First-principles data

Calculations on the gas-phase ligand exchange MoF6 + Ga(CH3)3 → Mo(CH3)F5 + Ga(CH3)2F with ωB97X-D3(BJ) yield a R_Mo–F (reacting bond in reactant 1) of 1.82 Å, a BO_Mayer(Mo–F) of the reacting bond in reactant 1 of 0.97, a Hirshfeld charge of Mo in the first reactant of 1.15 e, a Ga–C bond length (reacting bond, second reactant) of 1.97 Å, a Mayer bond order (MBO) of the reactive Ga–C bond in the second reactant of 1.03 and a net atomic charge of Ga in the second reactant from Hirshfeld analysis of 0.52 e.
With ωB97X-D3(BJ), we obtain for the gas-phase protolysis MoF5 + CH3CH(CH3)OH → Mo(CH3CH(CH3)O)F4 + HF a R_Mo–F (reacting bond in reactant 1) of 1.81 Å, a BO_Mayer(Mo–F) of the reacting bond in reactant 1 of 0.96, a Hirshfeld charge of Mo in the first reactant of 1.08 e, a H–O bond length (reacting bond, second reactant) of 0.96 Å and a Mayer bond order (MBO) of the reactive H–O bond in the second reactant of 0.98.